Simulation summary

| Crystal | Symmetry | Case | experimental value | Method | Remark | Result |
|---|---|---|---|---|---|---|
| cubic Sc2O3 | Ia-3 | Mg on Sc's site next to interstitial H | - | DFT-r2SCAN | - | binding energy (positive if they attract) (Mg_Sc(-1) + H_i(+1) → Mg_Sc–H_i(0)) 0.52 eV; binding energy (positive if they attract) (Mg_Sc(-1) + H_i(-1) → Mg_Sc–H_i(-2)) -0.19 eV |
| SrV3O7 | Pnma | (110) surface, ending in O over V | - | r2SCAN+U | - | moment within spheres of topmost atoms (V) 1.19 μB |
| chalcopyrite CdGeP₂ (101) surface | - | top layer a half-occupied layer of P, then Cd | - | DFT-r2SCAN | - | empty surface states below conduction bottom 0.48 eV; tensile surface stress averaged over directions 2.5 N/m |
| Bi₂Ge₂S₅ | P3̄m1, No. 164 | sulfur vacancy defect (Vac_S), crystallographic site 1a located at 0, 0, 0 | - | r2SCAN+rVV10 with HSE06 band edges | further charges may be stable; By its imaginary polar vibration the perfect crystal would distort at 0 K, and these numbers are for the undistorted form | transition level above valence band (+2/+1) 0.98 eV; transition level below conduction band (+2/+1) 0.00 eV; transition level above valence band (+1/0) 0.98 eV; transition level below conduction band (+1/0) 0.00 eV |
| K₃B₆O₁₀Br | R3m, No. 160 | silicon-for-boron substitution (Si_B), site 9b, x/a = 0.25, y/b = 0.75, z/c = 0.34 | - | r2SCAN with HSE06 band edges | - | transition level above valence band (+1/-1) 5.01 eV; transition level below conduction band (+1/-1) 1.64 eV |
| LiBeN | P21/c | Co on Li's site | - | r2SCAN with HSE06 band edges | - | unpaired electrons (charge +2) 4; unpaired electrons (charge +1) 3; unpaired electrons (charge 0) 2; unpaired electrons (charge -1) 1 |
| KNa₂BO₃ | Pmmn, No. 59 | beryllium-for-boron substitution (Be_B) | - | r2SCAN with HSE06 band edges | further charges may be stable | zero phonon line (electron capture at charge 0) 2.30 eV; relaxation energy (electron capture at charge 0) 1.29 eV; mean phonon energy (electron capture at charge 0) 71 meV; lower bound on the Huang Rhys factor (electron capture at charge 0) 18.1; classical barrier to nonradiative capture (electron capture at charge 0) 0.20 eV; emission peak if radiative (electron capture at charge 0) 1.01 eV |
| Ti₀.₂₃₃Zr₀.₇₆₇S₃ | P2₁/m, No. 11 | randomly mixed alloy | - | r2SCAN+rVV10 | - | formation energy -1.37 eV/atom |
| MnAl (001) surface | Pmma, No. 51 | top layer Al, then 2 Mn | - | DFT-r2SCAN | - | surface energy 1.63 J/m2 |
| cubic Dy₂O₃ (110) surface | - | top layer DyO₂, then O, from the bulk band edges | - | DFT-r2SCAN | 4f levels left out | electron affinity 0.84 eV |
| rhombohedral MoS₂ | - | electron self-trapping | - | r2SCAN+rVV10 | no self-trapped carrier was found | trapping energy 0.00 eV |
| MgSeO₄ | Cmcm, No. 63 | fluorine-for-oxygen substitution (F_O), 8f site at (0, 0.24, 0.04), in equilibrium with the host's decomposition products | - | r2SCAN with HSE06 band edges | - | formation energy with Fermi level at valence band top (charge +1) -0.38 eV; formation energy with Fermi level at valence band top (charge 0) 2.04 eV; formation energy with Fermi level at valence band top (charge -1) 4.86 eV |
| V2FeGe | Ama2 | (100) surface, ending in VFeGe over V | - | DFT-r2SCAN | - | work function 4.35 eV |
| Ag2HgGeTe2S2 | C2 | Li on Hg's site, in the growth that favours it most | - | r2SCAN+rVV10 with HSE06 band edges | - | formation energy with Fermi level in mid gap 0.50 eV |
| Al₂.₅Fe₁.₅C₃ | R3̄m, No. 166 | randomly mixed alloy | - | DFT-r2SCAN | - | formation energy 0.17 eV/atom |
| La₅Ir₂ | C2/c, No. 15 | isolated Sc solute atom | - | DFT-r2SCAN | it replaces La | heat of solution at saturation 0.24 eV; change of volume -8.5 Å³ per solute atom |
| MgTe₀.₃₇₈Se₀.₆₂₂ | F4̄3m, No. 216 | randomly mixed alloy | - | r2SCAN+rVV10 | - | mean nearest neighbour distances (Mg–Te) 2.76 Å; mean nearest neighbour distances (Mg–Se) 2.59 Å |
| C₁₆H₁₂N₂O₅Pb (010) surface | C2/c, No. 15 | top layer 2 O, then 2 H, from the bulk band edges | - | DFT-HSE06 | - | ionization energy 6.38 eV |
| Sb₂S₃ (001) surface | C2/m, No. 12 | top layer S, then Sb, from the bulk band edges | - | DFT-HSE06 | - | ionization energy 6.14 eV |
| Sr₃GaP₃ (100) surface | Cmce, No. 64 | top layer 2 Sr, then 2 P, from the bulk band edges | - | r2SCAN+rVV10 | - | electron affinity 2.49 eV |
| chalcopyrite ZnSiAs₂ | - | - | formation enthalpy = -92.9 kJ/mol | DFT-r2SCAN | - | formation energy -0.28 eV/atom |
| Y₂Hf₂N₃ (001) surface | C2/m, No. 12 | top layer Hf, then N | - | DFT-r2SCAN | - | work function 3.74 eV |
| Ag₂BeSiSe₄ | I4̄, No. 82 | aluminum-for-silicon substitution (Al_Si), at the chemical potential limit most favorable to the defect | - | r2SCAN with HSE06 band edges | - | formation energy with Fermi level in mid gap -0.13 eV |
| LaVO₄ | P2₁/c, No. 14 | magnesium-for-lanthanum substitution (Mg_La) | - | r2SCAN with HSE06 band edges | - | unpaired electrons (charge +3) 0.00; unpaired electrons (charge +2) 1; unpaired electrons (charge +1) 0.00; unpaired electrons (charge -1) 0.00 |
| Mn₂VAl (110) surface | Fm3̄m, No. 225 | top layer Mn₂VAl, then Mn₂VAl | - | DFT-r2SCAN | - | tensile surface stress averaged over directions 0.1 N/m |
| BaRu2Ge2 | Fddd | dilute Ga solute | - | DFT-r2SCAN | it replaces Ge; with a chemical potential of -1.17 eV for the replaced atom | heat of solution from its element -0.48 eV |
| Rb₃V₂Br₉ (0001) surface | P6₃/mmc, No. 194 | top layer Rb, then 3 Br | - | r2SCAN+U+rVV10 | - | outer atoms move out from slab middle (Rb) -0.34 Å |
| Mg₄Ag₂In₅ (001) surface | P2/m, No. 10 | top layer a half-occupied layer of In, then MgIn | - | DFT-r2SCAN | - | outer atoms move out from slab middle (In) -0.24 Å |
| α-quartz GeO2 | P3121 | Si on Ge's site next to interstitial H | - | DFT-HSE06 | - | binding energy (positive if they attract) (Fermi level at the host's own trapped hole's level) -0.05 eV; binding energy (positive if they attract) (Fermi level at mid-gap) -0.05 eV; binding energy (positive if they attract) (between neutral defects) -0.04 eV |
| AgMgGaSe₃ | Cm, No. 8 | gallium vacancy defect (Vac_Ga), at the chemical potential limit most favorable to the defect | - | r2SCAN+rVV10 with HSE06 band edges | further charges may be stable | formation energy with Fermi level in mid gap 1.79 eV |
| α-Mg2V2O7 | P21/c | interstitial H | - | r2SCAN with HSE06 band edges | - | zero phonon line (hole capture at charge 0) 2.85 eV; relaxation energy (hole capture at charge 0) 0.89 eV; mean phonon energy (hole capture at charge 0) 89 meV; lower bound on the Huang Rhys factor (hole capture at charge 0) 10.0; classical barrier to nonradiative capture (hole capture at charge 0) 1.09 eV; emission peak if radiative (hole capture at charge 0) 1.96 eV |
| BaY2NiO5 | Immm | (100) surface, ending in BaY2NiO5 over BaY2NiO5, from the bulk band edges | - | DFT-HSE06 | - | ionization energy 4.56 eV |